Calculations on a Ga atom (bonded to 4 O; 3.79 Å from the defect) at an O vacancy (charge +2; the missing O was bonded to 1 In, 2 Ga and 1 Zn; nearest metals In at 2.3 Å, Zn at 2.3 Å, Ga at 2.4 Å, Ga at 2.7 Å and Ga at 2.9 Å) in a-InGaZnO4 with r2SCAN (remark: such values missed their lab check; a learned potential made the glass; includes a lasting rearrangement of the glass) yield a gallium-71 quadrupolar coupling C_Q of -18.8 MHz and an EFG asymmetry parameter η of 0.69. Calculations on a Ga atom (neighbours O at 1.82, 1.83, 1.88 and 2.03 Å; nearest metal Ga at 2.73 Å; 1.92 Å from the defect) at an O vacancy (charge +2; the missing O was bonded to 3 Ga and 1 Zn; nearest metals Ga at 1.9 Å, Zn at 2.4 Å, Ga at 2.4 Å, Ga at 2.5 Å and Ga at 3.2 Å) in amorphous GaZnO_x (Ga/Zn = 5/1) with LAK on r2SCAN geometries (remark: such values missed their lab check; a learned potential made the glass) yield a gallium-71 quadrupolar coupling C_Q of 40.8 MHz and an EFG asymmetry parameter η of 0.25. With r2SCAN with semicore states, we obtain for a Ga atom (bonded to 5 O at 1.85 to 2.10 Å) in amorphous indium gallium zinc oxide with an atomic ratio of In:Ga:Zn = 2:2:1 (quenched sample no. 1, free of defects) (remark: such values missed their lab check; a learned potential made the glass) a gallium-71 quadrupolar coupling C_Q of 13.7 MHz. With r2SCAN, we obtain for a Ga atom (bonded to 5 O at 1.85 to 2.08 Å) in amorphous In-Ga-Zn oxide (In:Ga:Zn = 1:4:1) (defect-free, quenched sample 1) (remark: such values missed their lab check; a learned potential made the glass) a gallium-71 quadrupolar coupling C_Q of -12.7 MHz and an EFG asymmetry parameter η of 0.57.